Simulation summary

We ran PBEsol on a (100) slab of ordered CdS₀.₆Se₀.₂Te₀.₂ (Imm2, #44) (6.4 Å film) and found that its ionization energy is 5.31 eV.
When a (101̄0) slab of Al₃PAs₂ (P6₃mc, #186) (10.3 Å film) is calculated with r2SCAN, the ionization energy is 5.62 eV.
When a (100) slab of Ag₂GeO₃ (Cmc2₁, #36) (4.8 Å film) is calculated with MS-PBEl, the ionization energy is 5.49 eV.
We ran HSE06 on a (110) slab of Cs₃Te₂Se₂ (P1̄, #2) (8.8 Å film) and found that its ionization energy is 3.56 eV.